First-principles data

With PET-OMAD-S (machine-learned potential), we obtain for the (110) surface plane of rocksalt LiI (t$_{film}$ = 10.6 Å) an E$_{surf}$ of 0.2 J/m².

Calculations on the (010) surface plane of TiIrSi$_{2}$ (P2$_{1}$/m) (t$_{film}$ = 4.0 Å) with PET-OMat-S (machine-learned potential) yield an E$_{surf}$ of 1.5 J/m².

Calculations on the (10$\bar{1}$1) surface plane of Te-I (t$_{film}$ = 12.8 Å) with PET-OMat-S (machine-learned potential) yield an E$_{surf}$ of 0.2 J/m².

Calculations on the (100) surface plane of ZrCuSiAs (P4/nmm) (t$_{film}$ = 3.6 Å) with r2SCAN meta-GGA yield an E$_{surf}$ of 1.5 J/m².

Calculations on the (100) surface plane of CaMnCoP$_{2}$ (I$\bar{4}$m2) (t$_{film}$ = 7.6 Å) with DFT (PBEsol) (remark: doubtful) yield an E$_{surf}$ of 2.0 J/m².

With SevenNet-l3i5 (machine-learned potential), we obtain for the (010) surface of RbK5Cl6 (C2/m) (6.7 Å film) an E$_{surf}$ of 0.3 J/m².

With PW91, we obtain for the (100) surface of SnP (I4mm) (9.5 Å film) (remark: doubtful: it includes the strain energy of another functional's geometry) an E$_{surf}$ of 0.6 J/m².

Calculations on the (11$\bar{2}$0) surface plane of δ-WN (P$\bar{6}$m2) (t$_{film}$ = 5.7 Å) with DFT-LDA yield an E$_{surf}$ of 2.2 J/m².